## the aqueous oxidation of the Ga-As bond of Ga(OH)2(H2O)-AsH2 (a cluster model of GaAs) by H2O2, 1 further explicit water, etchant at 1 mol/L, multistep oxidation
ωB97M-V/SMD//B3LYP-D4 results
remark: this method missed its lab check; probably too high, as this functional overestimates saddles with a long O-O bond; includes the metal's uptake of water; the metal may hold too few waters
electronic energy of the third transition state relative to the separated reactants (As-O forms, Ga-As breaks, O-O breaks and H transfer): 64.7 kJ/mol

## breaking of the Y-O bond in a cluster model of Y₂O₃, Y(OH)F(H₂O)-OY(OH)₂(H₂O), on reaction with HF₂⁻ in the aqueous phase, 3 further explicit waters, etchant at 1 mol/L, a path on which the metal first binds the new group
ωB97M-V/SMD//B3LYP-D4 results
remark: this method missed its lab check; includes the metal's uptake of water; the metal may hold too few waters; forms with a further bridge, which can be much lower, were left out
electronic energy of the third transition state relative to the separated reactants (Y-O forms and Y-O breaks): -176.0 kJ/mol

## aqueous reaction in which the HO₂⁻ anion oxidizes the germanium–silicon bond of the SiGe model cluster Ge(SiH₃)F₂-SiH₃, 3 further explicit waters, etchant at 1 mol/L, multistep oxidation
ωB97M-V/SMD//B3LYP-D4 results
remark: this method missed its lab check; no saddle was found, so a constrained structure stands in for it
electronic energy of TS3 (Ge-Si bond cleavage) relative to the separated reactants: -65.2 kJ mol⁻¹

## breaking of the In–As bond in the InAs model compound In(OH)₂(H₂O)-AsH₂ by ethanoic acid under aqueous conditions, 3 further explicit waters, etchant at 1 mol/L, a path on which the metal first binds the new group
ωB97M-V/SMD//B3LYP-D4 results
remark: this method missed its lab check; includes the metal's uptake of water; the metal may hold too few waters
electronic energy of TS3 (In-As bond cleavage) relative to the separated reactants: -47.8 kJ mol⁻¹